Simulation summary

silicon-I, indium–selenium complex (InSi–SeSi), charge +1, atom: Se with 3 Si at 2.45 Å and 1 In at 2.77 Å, part of the defect by PBEsol ΔSCF on r2SCAN geometries (remark: such values missed their lab check, which had only other elements; one k-point can split like atoms by about 0.3 eV; less sure, as charge may have moved towards the hole) → ΔE_B(Se 3d) relative to Se_Si (q = 0) 0.66 eV